Simulation summary

We ran r2SCAN+rVV10 on the ligand transfer F* + SiCl4 → Cl* + SiFCl3, which hands Cl to a top In atom (originally bonded to 6 F) on InF3(01-12) (1.17 nm² surface cell) and found that its new chlorine–indium bond length in the product is 2.55 Å.